compound  system  functional  pre-kick mean Hf-S bond length to the surface [Å]  q(Hf) of the kicked atom (Bader partitioning, before recoil) [e]  avg. Bader charge (bonded S neighbors, pre-kick) [e]
initially bare m-HfO2(-111) in which O has been exchanged for S, 6.9 per nm²  recoil ejection of Hf from the surface, kick along the outward normal to the Hf atom, which has 5 Hf-S bonds to the surface and lies 1.21 Å below the highest atom, 1.31 nm² cell at 0 K  DFT (r2SCAN)  2.47  2.11  -1.13